Calculated properties

- bromide of Millon's base (Hg2NBr): DFT-LDA (remark: doubtful: it includes the strain energy of another functional's geometry) E_form 0.0 eV/atom [expt.: Hg2NBr (phase not stated): formation enthalpy 15 kcal/mol]
- Pt5Cu in Cmmm, no. 65: rVV10 (remark: doubtful: it includes the strain energy of another functional's geometry) E_form 0.0 eV/atom
- Ti4Mo3 in C2/m, no. 12: r2SCAN meta-GGA E_form -0.1 eV/atom
- Y6Te2S in C2/m, no. 12: PET-MAD-S 1.6 (machine-learned potential) (remark: doubtful: the cell's symmetry or starting geometry may have kept it from a lower structure) E_form -1.1 eV/atom
- Hg5ZnSe3Te3 in P3m1: DFT (PBEsol) E_form -0.2 eV/atom
- MnAu6Cd in C2/m, no. 12: DFT (PBEsol) E_form -0.1 eV/atom
- C12H24N2Te2 in P-1, no. 2: r²SCAN+D4 (remark: doubtful: it includes the strain energy of another functional's geometry) E_form -0.1 eV/atom
- SnSiO4 in Cmmm: MACE-MPA-0 (machine-learned potential) E_form -2.2 eV/atom